Calculated properties

Crystal & Case & Functional & Result \\
\hline
nitrogen interstitial in the subsurface region of NbSi2(10-12) (Si-terminated) & most stable subsurface site at depths of 2.15 to 4.3 Å, 1.0 N per nm² & rev-vdW-DF2 & vibrational wavenumber of N in the frozen host (lowest of its three modes) 380 cm-1; ν_mid(N) (middle of 3 modes, fixed host) 647 cm-1; N vib. freq. (fixed host, max. of 3 modes) 755 cm-1 \\
the transition state for diffusion of N into the Mo(100) surface & 1.3 N atoms/nm², between its most stable site on the surface and that up to 2.15 Å deep & rev-vdW-DF2 & frozen-host vibration frequency of the nitrogen atom for the softer of its two modes transverse to the path 602 cm-1; ν⊥(N) (higher of two modes perpendicular to the path, fixed host) 644 cm-1 \\